Computed values

Compound  Symmetry  Case  Method  Remark  E_surf [J/m^2]
Ti4TaFe5  P4/mmm  (110) surface, 6.2 Å film  r²SCAN  doubtful  2.41